Computed values

Crystal, Symmetry, System, Theory, DOS near EF (about ±0.4 eV) [states/eV per atom]
Ir1 Ni1 V6, Pm3̄, "cobalt substituting for nickel (Co_{Ni}), sublattice concentration 1/4", HSE06 hybrid DFT, 0.644